{"compound": "a parallel bilayer of WSe2 sliding from AbA BcB to AbA CaC stacking", "system": "at -1% biaxial strain, sites lettered from the bottom, anions in capitals", "method": "r2SCAN+rVV10", "remark": "not checked against measurements", "lattice constant (fixed at the lone layer's with this strain) [Å]": 3.270, "change in the electrostatic potential step (vacuum above minus below) [mV]": 87.4, "switchable 2D polarization (half the magnitude of the change in the vertical dipole per area) [pC/m]": 0.387, "interlayer binding energy [meV/Å²]": 21.53, "sliding barrier [meV per unit cell]": 13.75, "sliding barrier per area [meV/Å²]": 1.485}
{"compound": "4-layer WS2 with AbA BcB AbA BcB stacking", "system": "stacking notation starts at the bottom, capitals mark anions", "method": "r2SCAN+rVV10", "lattice constant (fixed at the lone layer's) [Å]": 3.173, "electrostatic potential step (vacuum above minus below) [mV]": -53.1, "out-of-plane 2D polarization (positive upward) [pC/m]": -0.470}
{"compound": "an antiparallel bilayer of HfS2 sliding from AbC AcB to AbC BaC stacking", "system": "sites lettered from the bottom, anions in capitals", "method": "rev-vdW-DF2", "remark": "not checked against measurements", "lattice constant (fixed at the lone layer's) [Å]": 3.617, "change in the electrostatic potential step (vacuum above minus below) [mV]": -94.4, "switchable 2D polarization (half the magnitude of the change in the vertical dipole per area) [pC/m]": 0.418, "2D elastic constant C11 of one layer [N/m]": 83.9, "2D elastic constant C12 of one layer [N/m]": 14.4}
{"compound": "5-layer stack of MoS2 in AbA CaC BcB CaC AbA stacking", "system": "stacking notation starts at the bottom, capitals mark anions", "method": "rev-vdW-DF2", "remark": "not checked against measurements", "lattice constant (fixed at the lone layer's) [Å]": 3.163, "interlayer binding energy (per interface) [meV/Å²]": 22.66, "electrostatic potential step (vacuum above minus below) [mV]": 0.0, "out-of-plane 2D polarization (positive upward) [pC/m]": 0.000}
{"compound": "5-layer MoSe2 slab with the stacking sequence AbA-BcB-CaC-AbA-BcB", "system": "stacking notation starts at the bottom, capitals mark anions", "method": "r2SCAN+rVV10", "lattice constant (fixed at the lone layer's) [Å]": 3.302, "electrostatic potential step (vacuum above minus below) [mV]": -197.7, "out-of-plane 2D polarization (positive upward) [pC/m]": -1.750}
{"compound": "R-type 2L-BN in a sliding-induced stacking transition from Ab Bc to Ab Ca", "system": "stacking notation starts at the bottom, capitals mark anions", "method": "r2SCAN+rVV10", "lattice constant (fixed at the lone layer's) [Å]": 2.498, "change in the electrostatic potential step (vacuum above minus below) [mV]": -230.2, "switchable 2D polarization (half the magnitude of the change in the vertical dipole per area) [pC/m]": 1.019}
{"compound": "PtS2 on HfS2 (antiparallel heterobilayer, AbC AcB → AbC BaC sliding)", "system": "sites labeled bottom to top, uppercase for anions and lowercase for cations, strained to the same lattice parameter", "method": "optB86b-vdW", "remark": "not checked against measurements", "lattice constant [Å]": 3.576, "change in the electrostatic potential step (vacuum above minus below) [mV]": -138.2, "switchable 2D polarization (half the magnitude of the change in the vertical dipole per area) [pC/m]": 0.612}
{"compound": "3-layer stack of GaSe in AbbA BaaB AbbA stacking", "system": "stacking notation starts at the bottom, capitals mark anions", "method": "LDA", "remark": "not checked against measurements", "lattice constant (fixed at the lone layer's) [Å]": 3.706, "electrostatic potential step (vacuum above minus below) [mV]": 0.0, "out-of-plane 2D polarization (positive upward) [pC/m]": 0.000}
{"compound": "stack of α-In2Se3-type In2S3 (fourfold side down), α-In2Se3-type In2S3 (fourfold side down) and α-In2Se3-type In2S3 (fourfold side up) (bottom to top) in AbBcA BcCaB CbAaC stacking", "system": "stacking notation starts at the bottom, capitals mark anions", "method": "r2SCAN+rVV10", "remark": "not checked against measurements", "lattice constant (fixed at the lone layer's) [Å]": 3.868, "magnitude of the electrostatic potential step across a lone α-In2Se3-type In2S3 layer on this lattice [V]": 1.64}
{"compound": "bilayer of WSSe (S-W-Se from the bottom) sliding from AbA BcB to AbA CaC stacking", "system": "stacking notation starts at the bottom, capitals mark anions", "method": "LDA", "remark": "not checked against measurements", "lattice constant (fixed at the lone layer's) [Å]": 3.191, "change in the electrostatic potential step (vacuum above minus below) [mV]": 150.6, "switchable 2D polarization (half the magnitude of the change in the vertical dipole per area) [pC/m]": 0.667, "sliding barrier (out of AbA BcB stacking) [meV per unit cell]": 22.95, "sliding barrier per area (out of AbA BcB stacking) [meV/Å²]": 2.603, "sliding barrier (out of AbA CaC stacking) [meV per unit cell]": 13.42}
{"compound": "a stack of WSe2, MoSe2 and WSe2 (bottom to top) in AbA CaC AbA stacking", "system": "sites lettered from the bottom, anions in capitals, strained to a common lattice", "method": "r2SCAN+rVV10", "remark": "not checked against measurements", "lattice constant [Å]": 3.303, "biaxial strain of the WSe2 layer [%]": -0.01, "biaxial strain of the MoSe2 layer [%]": 0.02, "interlayer binding energy (per interface) [meV/Å²]": 21.58, "electrostatic potential step (vacuum above minus below) [mV]": 0.0, "out-of-plane 2D polarization (positive upward) [pC/m]": 0.000}
{"compound": "4-layer stack of InSe in AbbA CaaC AbbA BccB stacking", "system": "stacking notation starts at the bottom, capitals mark anions", "method": "r2SCAN+rVV10", "lattice constant (fixed at the lone layer's) [Å]": 4.005}
{"compound": "parallel-stacked bilayer H-MoTe2 sliding from AbA BcB to AbA CaC", "system": "anion sites in capitals, lowest plane first, at a biaxial strain of -4%", "method": "LDA", "remark": "not checked against measurements", "lattice constant (fixed at the lone layer's with this strain) [Å]": 3.326, "change in the electrostatic potential step (vacuum above minus below) [mV]": 80.3, "switchable 2D polarization (half the magnitude of the change in the vertical dipole per area) [pC/m]": 0.356, "sliding barrier [meV per unit cell]": 20.03, "sliding barrier per area [meV/Å²]": 2.091, "peak interlayer shear stress [MPa]": 556}
{"compound": "bilayer of WSSe (Se-W-S from the bottom) on MoSSe (S-Mo-Se from the bottom) sliding from AbA BcB to AbA CaC stacking", "system": "sites labeled bottom to top, uppercase for anions and lowercase for cations, strained to the same lattice parameter", "method": "r2SCAN+rVV10", "remark": "not checked against measurements", "lattice constant [Å]": 3.236, "biaxial strain of the MoSSe (S-Mo-Se from the bottom) layer [%]": 0.02, "magnitude of the electrostatic potential step across a lone MoSSe layer on this lattice [V]": 0.741, "biaxial strain of the WSSe (Se-W-S from the bottom) layer [%]": -0.02, "magnitude of the electrostatic potential step across a lone WSSe layer on this lattice [V]": 0.716, "change in the electrostatic potential step (vacuum above minus below) [mV]": 71.5}
{"compound": "AbA BaB AbA-stacked MoS2/WS2/MoS2 heterotrilayer", "system": "sites labeled bottom to top, uppercase for anions and lowercase for cations, strained to the same lattice parameter", "method": "LDA", "remark": "not checked against measurements", "lattice constant [Å]": 3.124, "electrostatic potential step (vacuum above minus below) [mV]": 0.0, "out-of-plane 2D polarization (positive upward) [pC/m]": 0.000}
{"compound": "antiparallel bilayer of HfSe2 on GaSe sliding from AbbA BaC to AbbA CbA stacking", "system": "sites labeled bottom to top, uppercase for anions and lowercase for cations, strained to the same lattice parameter", "method": "r2SCAN+rVV10", "remark": "not checked against measurements", "lattice constant [Å]": 3.750, "biaxial strain of the GaSe layer [%]": -0.03, "biaxial strain of the HfSe2 layer [%]": 0.04, "change in the electrostatic potential step (vacuum above minus below) [mV]": -36.3, "switchable 2D polarization (half the magnitude of the change in the vertical dipole per area) [pC/m]": 0.161, "interlayer binding energy (in AbbA CbA stacking) [meV/Å²]": 16.29}
{"compound": "a bilayer of α-In2Se3 (fourfold side down) on α-In2Se3 (fourfold side up) sliding from AcBbA BcCaB to AcBbA CaAbC stacking", "system": "under a vertical pressure of 1 GPa, sites lettered from the bottom, anions in capitals", "method": "r2SCAN+rVV10", "remark": "not checked against measurements; a layer's own planes slip at some shifts, so it may keep its form only by symmetry", "lattice constant (fixed at the lone layer's) [Å]": 4.028, "change in the electrostatic potential step (vacuum above minus below) [mV]": 5.3, "switchable 2D polarization (half the magnitude of the change in the vertical dipole per area) [pC/m]": 0.024, "peak interlayer shear stress [MPa]": 490}
{"compound": "bilayer of H-MoSTe (S-Mo-Te from the bottom) on WSe2 sliding from AbA BaB to AbA CbC stacking", "system": "sites labeled bottom to top, uppercase for anions and lowercase for cations, strained to the same lattice parameter", "method": "optB86b-vdW", "remark": "not checked against measurements", "lattice constant [Å]": 3.317, "change in the electrostatic potential step (vacuum above minus below) [mV]": -49.6, "switchable 2D polarization (half the magnitude of the change in the vertical dipole per area) [pC/m]": 0.220}